First-principles data

[r²SCAN+rVV10] Cs2Np3PbS8 (space group R3m, rhombohedral): EFG Vzz (Pb) = -6.70 ×10²¹ V/m², quadrupole asymmetry parameter for lead = 0.02
[r²SCAN+U] CaFeO12P3Ti (space group R3c, rhombohedral): EFG Vzz (Ca) = -5.21 ×10²¹ V/m², quadrupole asymmetry parameter for calcium = 0.00, magnitude of the Ca quadrupole coupling constant = 5.14 MHz, highest zero-field quadrupole resonance frequency of the Ca nuclei = 1.10 MHz, EFG Vzz (Fe) = 1.28 ×10²¹ V/m², quadrupole asymmetry parameter for iron = 0.00
[DFT-r2SCAN] Ba2BiO6Ru (space group Fm-3m, cubic): EFG Vzz (Ba) = 0.13 ×10²¹ V/m², quadrupole asymmetry parameter for barium = 0.00, magnitude of the Ba quadrupole coupling constant = 0.744 MHz, highest zero-field quadrupole resonance frequency of the Ba nuclei = 0.372 MHz, EFG Vzz (Bi) = 0.00 ×10²¹ V/m², EFG Vzz (Ru) = -0.033 ×10²¹ V/m²
[DFT-r2SCAN] CaO6Sr2W (space group Pmmn, orthorhombic): EFG Vzz (Sr) = -2.68 ×10²¹ V/m², quadrupole asymmetry parameter for strontium = 0.95, magnitude of the Sr quadrupole coupling constant = 19.8 MHz, highest zero-field quadrupole resonance frequency of the Sr nuclei = 3.04 MHz, EFG Vzz (Ca) = -1.05 ×10²¹ V/m², quadrupole asymmetry parameter for calcium = 0.92
[r²SCAN+U] O3VZn (space group C2/c, monoclinic): EFG Vzz (Zn) = -3.24 ×10²¹ V/m², quadrupole asymmetry parameter for zinc = 0.19, magnitude of the Zn quadrupole coupling constant = 9.56 MHz, highest zero-field quadrupole resonance frequency of the Zn nuclei = 2.85 MHz
[r²SCAN+rVV10] Ag2Cl6Th (space group Pnnm, orthorhombic): EFG Vzz (Ag) = -0.59 ×10²¹ V/m², quadrupole asymmetry parameter for silver = 0.26, EFG Vzz (Th) = -1.56 ×10²¹ V/m², quadrupole asymmetry parameter for thorium = 0.47, magnitude of the Th quadrupole coupling constant = 118 MHz, highest zero-field quadrupole resonance frequency of the Th nuclei = 33.9 MHz
[DFT-r2SCAN] Mg2Pd4BiSb (space group R-3m): EFG Vzz (Mg) = 0.23 ×10²¹ V/m², quadrupole asymmetry parameter for magnesium = 0.00, magnitude of the Mg quadrupole coupling constant = 1.08 MHz, highest zero-field quadrupole resonance frequency of the Mg nuclei = 0.325 MHz, EFG Vzz (Bi) = 2.51 ×10²¹ V/m², quadrupole asymmetry parameter for bismuth = 0.00
[DFT-r2SCAN] GaMg5Rh6 (space group Immm, orthorhombic): EFG Vzz (Ga) = 0.52 ×10²¹ V/m², quadrupole asymmetry parameter for gallium = 0.54, magnitude of the Ga quadrupole coupling constant = 2.15 MHz, highest zero-field quadrupole resonance frequency of the Ga nuclei = 1.13 MHz